Computed values

r2SCAN+rVV10 run on (-111) crystal face of the monoclinic P21/c polymorph of Hf0.5Zr0.5O2, with water at a chemical potential of -1.5 eV from a free molecule's energy at 0 K, lowest termination found (remark: not checked against measurements) finished: water coverage = 2.3 H2O per nm²
r2SCAN+rVV10 run on (111) surface of non-polar orthorhombic (Pbcn) ZrO2, with water at a chemical potential of -1.0 eV from a free molecule's energy at 0 K, lowest termination found (remark: not checked against measurements; the Pbcn crystal isn't quite a minimum) finished: water coverage = 4.1 H2O per nm²
r2SCAN+rVV10 run on the (110) surface of polar orthorhombic (Pca21) HfO2, polar axis c, with water at a chemical potential of -1.5 eV from a free molecule's energy at 0 K, lowest termination found (remark: not checked against measurements) finished: water coverage = 5.5 H2O per nm²
r2SCAN+rVV10 run on the (100) surface of cubic (fluorite, Fm-3m) CeO2, with water at a chemical potential of -1.0 eV from a free molecule's energy at 0 K, lowest termination found (remark: not checked against measurements) finished: water coverage = 6.8 H2O per nm²
r2SCAN+rVV10 run on (0001) surface of wurtzite (P63mc) AlN, with water at a chemical potential of -1.0 eV from a free molecule's energy at 0 K, lowest termination found, mean of both sides, with OH⁻ added on the polarization's positive face and H⁺ added on its negative one (remark: not checked against measurements) finished: water coverage = 4.5 H2O per nm²
r2SCAN+rVV10 run on (101) surface of rutile (P42/mnm) TiO2, with water at a chemical potential of -1.0 eV from a free molecule's energy at 0 K, lowest termination found (remark: not checked against measurements) finished: water coverage = 6.0 H2O per nm²